When BiAgOSe (P4/nmm, tetragonal) (+3% biaxial strain in the (110) plane) is calculated with r²SCAN (remark: without LO-TO splitting), the maximum zone-center phonon frequency (no LO-TO splitting) is 413 cm^-1.
We ran r²SCAN on Al₄NP₂As (R3m, rhombohedral) (remark: without LO-TO splitting) and found that its maximum zone-center phonon frequency (no LO-TO splitting) is 701 cm^-1.
When LiCeGe (P6₃/mmc, hexagonal) is calculated with GAM (remark: doubtful; without LO-TO splitting), the maximum zone-center phonon frequency (no LO-TO splitting) is 405 cm^-1.
We ran r²SCAN on Al₃BNP₃ (Cm, monoclinic) (at 2 GPa) (remark: without LO-TO splitting) and found that its maximum zone-center phonon frequency (no LO-TO splitting) is 700 cm^-1.
We ran LDA on In₂AuPd (P3̄m1, trigonal) (remark: without LO-TO splitting) and found that its maximum zone-center phonon frequency (no LO-TO splitting) is 203 cm^-1.
We ran rVV10 on rubidium hexachlorozirconate (Rb₂ZrCl₆) (R3̄, rhombohedral) (+1.2% biaxial strain in the (11-20) plane) (remark: without LO-TO splitting) and found that its maximum zone-center phonon frequency (no LO-TO splitting) is 320 cm^-1.
We ran LDA on AlZnTi (P6̄m2, hexagonal) (remark: without LO-TO splitting) and found that its maximum zone-center phonon frequency (no LO-TO splitting) is 385 cm^-1.
When Zn₂CdS₂Se (Imm2, orthorhombic) is calculated with r2SCAN+D4 (remark: without LO-TO splitting), the maximum zone-center phonon frequency (no LO-TO splitting) is 318 cm^-1.
When SnSi7 (Cm) (+0.8% biaxial strain in the (001) plane) is calculated with PET-OMat-S (machine-learned potential) (remark: without LO-TO splitting), the maximum zone-center phonon frequency (no LO-TO splitting) is 487 cm^-1.
We ran PBEsol on BiLaBa₂O₆ (C2/m, monoclinic) (-4.5% uniaxial strain along [010], other dimensions held) (remark: without LO-TO splitting) and found that its maximum zone-center phonon frequency (no LO-TO splitting) is 675 cm^-1.
We ran PBEsol on Hg₂CdZnTe₄ (P4̄2m, tetragonal) (remark: without LO-TO splitting) and found that its maximum zone-center phonon frequency (no LO-TO splitting) is 166 cm^-1.
When InGaPAs (Pmm2) is calculated with PET-OMAD-S (machine-learned potential) (remark: without LO-TO splitting), the maximum zone-center phonon frequency (no LO-TO splitting) is 330 cm^-1.